First-principles data

| Compound | Space group | System | Functional | Remark | Result |
|---|---|---|---|---|---|
| Pt9CuIn2 | P4/mmm, no. 123 | neutral carbon in an interstitial position (C(i)), 24-atom cell | r²SCAN | - | density of states within about 0.4 eV of the Fermi level 0.678 states/eV per atom |
| SrNi4O8 | R-3m | Pt substituting for Ni (site 1 of 2), 1 in 8 | r²SCAN | - | lattice constant a 5.733 Å; lattice constant c 17.78 Å; mean distance from the doped site to its 6 nearest neighbours 1.985 Å; change in volume per atom 2.049 % |
| CoCr2Se4 | C2/m | (001) surface, 10.9 Å film | GGA-PBEsol | doubtful: the cells may differ in a second way, such as a distortion that only some of them made, so their differences needn't come from the stated change | surface energy 1.15 J/m² |
| Ge3Si3N8 | Cc, no. 9 | neutral silicon vacancy (VSi) (site 1 of 3), 28-atom cell, from the pure elements | GGA-PBEsol | - | formation energy 11.81 eV |
| NbRuP | Pnma, no. 62 | - | r2SCAN+D3(BJ)-ATM | - | formation energy -0.97 eV per atom |
| PdCo2Ta4Se12 | - | neutral cobalt antisite on the selenium site (CoSe) (site 3 of 6) in a sheet, 38-atom cell, from the pure elements | MACE-MPA-0 (machine-learned potential) | - | formation energy 3.53 eV |
| Zr3Pd2In | P4/mmm, no. 123 | - | mTASK | - | density of states within about 0.2 eV of the Fermi level 0.702 states/eV per atom |
| Co3AgCu3 | R3m, no. 160 | (11-20)-oriented surface, 3.8 Å film | r²SCAN | doubtful | spin polarisation near the Fermi level -54.81 % |